formula & symmetry & system & experimental value & functional & remark & CBM depth below vacuum [eV] \\
\hline
InAl$_{2}$PAs$_{2}$ & Imm2 & (100) face, 8.2 Å thick film & - & PBE+D4 & - & 4.12 \\
MgCdZn$_{2}$O$_{4}$ & P3m1 & (11$\bar{2}$0) face, 6.6 Å thick film & - & DFT-PBEsol & - & 4.48 \\
WSSe & P$\bar{3}$m1 & two-dimensional crystal, thickness of 2 layers & - & PBE0@PBE & - & 3.70 \\
LuF3 & P-3m1 & (10-10) surface, 13.4 Å film & - & DFT-PBE & - & 2.02 \\
LiCl & P6$_{3}$mc & (11$\bar{2}$0) face, 7.9 Å thick film & - & DFT-PBE & - & 1.73 \\
MgO & Pm-3n & (001) surface, 9.4 Å film & MgO (Fm-3m): electron affinity = 1 eV & DFT-PBE & - & 3.74 \\
Si$_{2}$CGe & Cm & (010) face, 3.5 Å thick film & - & DFT-PBE & - & 3.93 \\
WS2 & - & Se substituting for S in a sheet, 1 in 24 & - & DFT-PBE & doubtful & 3.85 \\
MgHgSeTe & P3m1 & (11-20) surface, 8.9 Å film & - & HSEsol & - & 4.26 \\
Al$_{3}$Sb$_{2}$P & I$\bar{4}$m2 & (100) face, 8.5 Å thick film & - & DFT-HSE06 & - & 3.96 \\
ordered Sn$_{0.5}$Ge$_{0.5}$O$_{2}$ & Cmmm & (010) face, 13.1 Å thick film & - & DFT-PBE & - & 6.78 \\
orthorhombic tridymite (SiO$_{2}$) & C222$_{1}$ & (110) face, 4.3 Å thick film & SiO2 (amorphous): electron affinity = 0.9 eV (300 K, approximate) & DFT-PBEsol & - & 2.82 \\
MnSeO$_{3}$ & Pnma & (100) face, 12.0 Å thick film & - & DFT-HSE06 & not the ground state & 3.23 \\
Hf$_{2}$N$_{2}$ClBr & R3m & two-dimensional crystal, 1-layer slab & - & DFT (LDA) & doubtful & 4.19 \\
BaCa$_{2}$As$_{2}$ & Cmc2$_{1}$ & (100) face, 6.9 Å thick film & - & HSE06@PBE & - & 2.82 \\
GeBi$_{2}$Te$_{4}$ & - & neutral Te vacancy (3-fold site) in a sheet, simulation box of 28 atoms & - & DFT-PBE & doubtful & 4.18 \\